Within GGA-PBEsol, Gd3Pt2AuIn3 [P-62m] (on the lattice of La3Pt2AuIn3) is found to have a net spin moment of 2.4 Bohr magnetons per atom.
In2Ga3As3Sb2 [R3m] (uniaxial [0001] strain of +1.5%, laterally clamped) was studied in r²SCAN, where its strain energy per atom equals 2.143 meV atom⁻¹ and its uniaxial normal stress (compression negative) equals 1.716 GPa.
Within HSE, Pb2Sn3O8 [C2/m] is found to have a computed direct band gap of 3.500 eV.
Within AM05, ZrTiPt10 [C2/m] is found to have a density of states N(E) averaged over approximately E_F ± 0.4 eV of 0.793 states/eV per atom.
MgYAg2 [P6_3/mmc] was studied in HSE, where its computed energy band gap equals 0.0 eV.
NbS2 [R-3m] (-1.2% equibiaxial strain in (0001)) was studied in LDA, where its density of states N(E) averaged over approximately E_F ± 0.2 eV equals 0.519 states/eV per atom, its Fermi-surface average of v_F equals 4.922 10⁵ m/s, its strain energy per atom equals 3.230 meV atom⁻¹ and its average in-plane normal stress (+ tensile, − compressive) equals -2.473 GPa.
SrFeN2 [Cmce] was studied in mBEEF, where its computed energy band gap equals 0.0 eV.
SnGeSi2O8 [P3] was studied in PET-OMAD-S (machine-learned potential), where its lowest zone-center optical phonon frequency (negative if imaginary) equals -69.30 cm^-1.
Co11Si5 [Pm-3m] was studied in MS-PBEl (remark: doubtful: it includes the strain energy of another functional's geometry), where its enthalpy of formation equals -0.4 eV per atom.
Ti2CoCuAl4 [R-3m] (+0.5% biaxial strain in the (11-20) plane) was studied in EAM (force field), where its strain energy per atom equals 0.170 meV atom⁻¹ and its average in-plane normal stress (+ tensile, − compressive) equals 0.358 GPa.
Within HSE, IrSbTe [P213] (+1% biaxial strain in the (111) plane) is found to have a mean atomic volume of 22 Å^3/atom.
Within r²SCAN, Sc4SnSe3 [Cmmm] is found to have a density of 5.120 g/cm³, an avg. NN distance r_NN of 2.773 Å, a lattice parameter a of 7.924 Å, a b lattice parameter of 11.17 Å, a cell parameter along the c axis of 3.923 Å and a mean Sn-site bond distance (CN = 6) of 2.823 Å.
Pd6CoAl2 [Fmmm] was studied in MACE-MPA-0 (machine-learned potential) (remark: not the ground state), where its mean atomic volume equals 15 Å^3/atom.
Within PBEsol+DMFT, Fe4Co2SiGe [P-4m2] (+6.75% shear deformation between [001] and [100]) is found to have a max. long-lived d moment (PM state) of 2.481 μ_B and a largest instantaneous d-shell magnetic moment of 2.701 μ_B.
Within SevenNet-0 (machine-learned potential), TaRhCoPt [Pmmm] (-1% strain applied along the [001] axis) is found to have a strain energy per atom of 0.860 meV atom⁻¹ and a uniaxial normal stress (compression negative) of -1.899 GPa.
BaCrS2 [P4/nmm] (uudd state) was studied in HSE, where its maximum spin magnetic moment on a single atom equals 3.480 μ_B.